Computed values

Formula	Symmetry	System	Method	Result
InMg4PSe4	#26	-	r2SCAN+rVV10	magnetization M 0.00 μB/atom
TaTe2	C2/m	no spin	r2SCAN+rVV10	ΔHf -0.41 eV/atom
Sc3MgH6	R-3m	-	r2SCAN meta-GGA	weight fraction released as H2 in the first step 0.30 %
Ba8Mn3Os4WO24	R-3m	-	r2SCAN with spin-orbit coupling in second variation	r2SCAN orbital moment on the atom with the largest magnetic moment 0.020 Bohr magnetons
Mg3Ba2Cs3I13	#176	-	diffusion Monte Carlo on cohesion (with LDA's fixed nodes, against r2SCAN)	diffusion Monte Carlo correction to the cohesive energy 0.10 eV/atom
Hg9AuPd6Te2	#115	-	r2SCAN+rVV10	calculated density 12.25 g/cm³; formation energy ΔEcp relative to the most competing phases 50 meV/atom; cohesive energy of the solid 2.51 eV/atom; DOS at EF 0.29 per eV per atom
ScAsSe3	#62	no spin	r2SCAN+rVV10	volume 25.2 A^3/atom
NbCoB	Pnma	-	the RPA on formation and cohesion (on r2SCAN's orbitals)	RPA cohesive energy 6.15 eV/atom
SnGe5Si	#166	-	r2SCAN meta-GGA	volume 24.1 A^3/atom
In2GeSe5	#7	-	r2SCAN+rVV10	calculated smallest direct gap 1.05 eV
Hf2NiO6	#13	-	r2SCAN+U	volume 10.4 A^3/atom
trirutile VTa2O6	-	start: r²SCAN+U	spin-polarised G₀W₀@r2SCAN+U (with r2SCAN+U's spin-orbit coupling added)	SOC-corrected offset of the lowest empty d level above the CBM in one-shot GW starting from r2SCAN+U 0.00 eV
TaCrScO7	#164	-	r2SCAN+rVV10	ΔHf -2.65 eV/atom
Os2Na3Sb5	#166	-	r2SCAN meta-GGA	magnetization M 0.00 μB/atom
SiB10P10	#109	-	r2SCAN meta-GGA	bulk modulus K 164 GPa
Al15BeFe4Nb4	#115	-	r2SCAN meta-GGA	modulus of rigidity (G) 101 GPa; Young's modulus 243 GPa
RuSc2FeTe6	#6	-	r2SCAN+rVV10	maximum local magnetic moment 3.04 Bohr magnetons; saturation magnetization 0.00 T; abs(P(EF)) 0.00 %; ferromagnetic stabilization energy relative to the lowest competing magnetic order -29 meV per magnetic atom
Cs2PtI4Cl2	P42/mnm	-	the RPA on the volume (on r2SCAN's orbitals)	RPA atomic volume 37.52 A^3/atom
Hf2VMn3	P63/mmc	-	r2SCAN meta-GGA	volume 15.6 A^3/atom
WIr2O6	#13	(10-2)-oriented surface	r2SCAN meta-GGA	E_surf 1.37 J/m2
InLi5Te4	#111	-	HSE06 hybrid DFT	calculated energy gap 1.39 eV
V2Cu5O9	#187	-	r2SCAN+U	m_net per magnetic atom (spins free to rotate) 0.00 Bohr magnetons
TaYN	#129	-	r2SCAN meta-GGA	calculated density 9.92 g/cm³; formation energy ΔEcp relative to the most competing phases 23 meV/atom; cohesive energy of the solid 6.91 eV/atom; DOS at EF 0.47 per eV per atom
Be3Sb2P4	P21/c	-	r2SCAN+rVV10	ΔHf -0.22 eV/atom